Computed values

antipolar orthorhombic ZrO2 (space group Pbca) in which niobium substitutes for 3.12% of the cations and nitrogen for 1.56% of the anions, stress-free, one quasi-random Zr31NbO63N cell by r²SCAN (remark: not checked against measurements) -> smallest pseudocubic lattice constant 5.040 Å, intermediate pseudo-cubic cell parameter 5.095 Å, maximum pseudocubic lattice parameter 5.268 Å
α-quartz SiO2 (P3221), Cu on Si's site, charge -1, spin 1, about C2 symmetry, nucleus: Cu with 4 O at 1.81 to 1.82 Å, part of the defect and with the most spin by PBEsol on HSE06 geometries (remark: transition-metal guests' couplings missed their lab check; much of the isotropic part may be the PAW potential's error; the orbital term is left out, and may be large) -> ⁶³Cu isotropic hyperfine constant -147 MHz
beta-trisilicon tetranitride, O_i-O_N complex, in its lowest form at each charge by HSE (remark: its two charges lie on unlike sites or axes; not checked against measurements) -> (-1/-3) charge transition level above the VBM at -1.5% hydrostatic volume change 5.601 eV, (-1/-3) charge transition level above the VBM at +1.5% hydrostatic volume change 5.522 eV, thermodynamic transition level (-1/-3) relative to the valence band maximum, uniaxial stress along [100] giving -1% strain, energetically preferred orientation 5.559 eV, thermodynamic transition level (-1/-3) relative to the valence band maximum, uniaxial stress along [100] giving +1% strain, energetically preferred orientation 5.564 eV
short-circuited Mo(110)/Hf0.5Zr0.5O2(001)/Mo(110) capacitor with a polar Pca2_1 film, 8 cation planes thick, ordered alloy, bcc Mo strained to fit the film, abrupt single-domain model, polarization counted from cubic fluorite, with 1/2 H added for each outermost cation at its top interface by PBEsol with a finer k-mesh on r2SCAN+rVV10 geometries (remark: not checked against measurements) -> Eup − E_down per unit area -0.16 J/m²
the gas-phase dissociation NbEtF4 → NbEtF3 + F by PBE0-D3(BJ)//ωB97X-D3(BJ) (remark: not checked against measurements) -> BDE at 0 K 5.24 eV
monoclinic HfO2 (P21/c), interstitial H, charge +1, no free-carrier scattering, 1e20 defects/cm³ by HSE06 (partly with r2SCAN force constants) + T-matrix and Boltzmann transport (remark: the same calculation in r2SCAN missed its lab check on dopants that give free carriers; the defect's scattering is probably a little low; the host's anharmonic force constants fit less well than usual) -> average phonon-defect scattering rate at 1.5 THz 0.40 ns⁻¹, average phonon-defect scattering rate at 2 THz 1.4 ns⁻¹, average phonon-defect scattering rate at 3 THz 9.9 ns⁻¹, average phonon-defect scattering rate at 4 THz 23 ns⁻¹, average phonon-defect scattering rate at 6 THz 41 ns⁻¹, average phonon-defect scattering rate at 8 THz 50 ns⁻¹
β-Ga2O3 (C2/m) with Cl on 2.78% of the O sites (1.6×10²¹ cm⁻³), periodic array of neutral dopants, site beside 3 Ga (1 of them tetrahedral), at the undoped r2SCAN lattice, site symmetry m, no spin-orbit coupling by r²SCAN (remark: the same calculation in HSE06 missed its lab check) -> EF − EV 4.314 eV, optical band gap widening 1.363 eV, electron optical effective mass 0.487 mₑ, Drude plasma frequency 2.12 eV
non-crystalline In–Ga–Zn oxide with [In]:[Ga]:[Zn] = 1:1:2, O atom (bonded to 1 In, 1 Ga and 1 Zn; 3.29 Å from the defect) at interstitial H (charge -1; as a hydroxyl; nearest metals Zn at 2.4 Å, Zn at 2.5 Å, Zn at 2.6 Å, In at 2.8 Å and Zn at 3.1 Å) by r²SCAN (remark: such values missed their lab check; a learned potential made the glass; it may ionize in a larger cell; metals trap two of the electrons, and in HSE06 such forms are almost never as stable as charge +1) -> C_Q (e²qQ/h) of ¹⁷O 4.97 MHz, electric field gradient asymmetry parameter 0.27